Sc2Sn3Br12 (P21/m)
functional: r2SCAN+rVV10
incompressibility: 13 GPa

tetragonal Cu₃VO₄ (copper vanadium oxide) (I4̄2m, no. 121)
functional: r2SCAN+U
ρ_calc: 5.40 g cm⁻³

monoclinic TaN (tantalum nitride) (Pm, no. 6)
functional: r2SCAN, harmonic
lowest Γ-point optical phonon frequency (r2SCAN, negative if imaginary): 96 cm^-1
ω_max(Γ) (r2SCAN, no LO-TO splitting): 733 cm^-1
minimum r2SCAN phonon frequency at cell-doubling zone-boundary points (negative if imaginary): 52 cm^-1
phonon ω_min (r2SCAN, negative if imaginary, else 0): 0 cm^-1
maximum phonon energy ħω_max (r²SCAN): 746 cm^-1
mean vibrational frequency from the r²SCAN functional: 391 cm^-1

Ba4GaON3 (Pbca)
functional: r²SCAN
magnetic moment per atom: 0.00 μ_B/atom

NaOH·H2O (Pbca)
functional: r2SCAN+rVV10
formation energy from the elements: -1.30 eV per atom
expt.: formation enthalpy = -732.7 kJ/mol for NaOH(H2O) (298 K)

hexagonal VSi₂(213̄0) surface
functional: r²SCAN
surface energy γ: 2.31 J/m²

tetragonal Ba1 F1 Na1 Te1 (P4/nmm, no. 129)
functional: r²SCAN
volume: 27.6 A^3/atom

tetragonal As1 P1 Zr1 (P4/nmm, no. 129)
functional: r²SCAN
shear modulus: 47 GPa
Young modulus: 126 GPa

trigonal Na₂RhF₆ (sodium rhodium fluoride) (P3̄1m, no. 162), (0001) facet
functional: r²SCAN
surface energy γ: 0.36 J/m²

orthorhombic CsScF₄ (cesium scandium fluoride) (Pmmn, no. 59)
functional: r²SCAN
incompressibility: 33 GPa

trigonal Sc₅Zr₅N₄ (scandium zirconium nitride) (P3̄m1, no. 164), neutral nitrogen vacancy
functional: PBEsol
vacancy-induced change in total magnetic moment: 0.00 μ_B

WAl3 (C2/m), (20-3) surface
functional: r²SCAN
vacuum work function: 3.85 eV

tetragonal Mg₂ZnF₆ (magnesium zinc fluoride) (P4₂/mnm, no. 136)
functional: r²SCAN
ρ_calc: 3.80 g cm⁻³
energy above the lowest-energy combination of other phases: 1 meV atom⁻¹
E_coh per atom: 4.55 eV per atom

Ca3RuO (Pm-3m)
functional: r²SCAN
shear modulus: 42 GPa
Young modulus: 101 GPa

tetragonal As1 Co4 Fe2 Si1 (P4/mmm, no. 123)
functional: r²SCAN
formation energy from the elements: -0.22 eV per atom

monoclinic Al23 Gd1 Ge1 O48 Si5 (Pm, no. 6)
functional: r²SCAN
remark: the magnetic order is undecided
maximum magnetic moment on an individual atom: 6.79 μ_B
saturation magnetization: 0.11 T
magnetic energy difference ΔE = E_other − EFM (lowest-energy other order): 0.0 meV per magnetic atom

rhombohedral Al₇CrO₁₂ (aluminum chromium oxide) (R3̄, no. 148), (32̄1̄2) facet
functional: r²SCAN
surface energy γ: 2.05 J/m²

tetragonal O2 Te1 (I4₁/a, no. 88)
functional: r2SCAN+rVV10
remark: with most of the surface rearranged
weighted surface energy of the Wulff shape: 0.40 J/m²
Wulff area ratio A_{hkl}/A_total for the dominant form: 81 %
equilibrium morphology flatness: 1
degree of elongation of the equilibrium particle shape: 1.19
ECS sphericity: 0.89
formation energy at a particle size of 5 nm: -1.029 eV per atom

Ta2Cr3Os (P63/mmc)
functional: r²SCAN
formation energy from the elements: -0.07 eV per atom

monoclinic AgGaAl₂S₅ (silver gallium aluminum sulfide) (P2₁, no. 4)
functional: HSE06
magnetic moment per atom: 0.00 μ_B/atom

KLaF4 (I41/amd)
functional: r²SCAN
shear modulus: 27 GPa
Young modulus: 69 GPa

rhombohedral RaBi₂Te₄ (radium bismuth telluride) (R3̄m, no. 166)
functional: HSE06
calculated band gap: 0.87 eV

tetragonal PrNiB (praseodymium nickel boride) (P4/nmm, no. 129)
functional: r²SCAN
ρ_calc: 6.58 g cm⁻³
energy above the lowest-energy combination of other phases: 40 meV atom⁻¹
total density of states (TDOS) at EF: 0.85 per eV per atom

MgAl2Se4 (R-3m)
functional: HSE06+D3
calculated band gap: 2.26 eV